Simulation summary

BaMgSn (space group P4/nmm, tetragonal) by LDA -> net magnetic moment μ 0.00 μB/atom
CaMoB4 (space group Cmmm, orthorhombic) by r²SCAN (remark: the magnetic order is undecided) -> net magnetic moment μ 0.00 μB/atom